compound	space group	theory	remark	mixing enthalpy with respect to F-43m TaFeNiAl and F-43m TaFeNiGa [meV/atom]
orthorhombic Ta3Fe3Ni3AlGa2	Imm2	HISS	doubtful: it includes the strain energy of another functional's geometry	0.029
Ta3Fe3Ni3Al2Ga	Imm2	MS-PBEl	doubtful: it includes the strain energy of another functional's geometry	-0.788